Computed values

formula & space group & theory & result \\
\hline
Cs2 Pa1 Pm2 Se6 & C2/m, No. 12 & r²SCAN+rVV10 & volume 36.1 Å³ per atom \\
Pd1 Pt1 Sn4 & P4/mmm, No. 123 & r2SCAN & bulk modulus 99 GPa \\